formula	space group	case	method	remark	calculated Eg [eV]	measured
δ-Er₂S₃	P2₁/m, monoclinic	on the r2SCAN structure	DD-r2SCANH	4f levels left out	2.75	band gap = 2.58 eV (monoclinic, single crystal)
cubic HgIn₂S₄ (mercury indium sulfide)	Fd3̄m, cubic	-	PBE0	-	2.09	band gap = 2.0 eV (spinel, 300 K, direct, optical)
tetragonal TeI₄	I4₁/amd, tetragonal	on the r2SCAN+rVV10 structure	GLLB-SC	-	2.60	-
PbFe12O19	P63/mmc	-	HSE06+D3	D3 may have made this false	2.76	band gap = 2.3 eV (n-type electrode)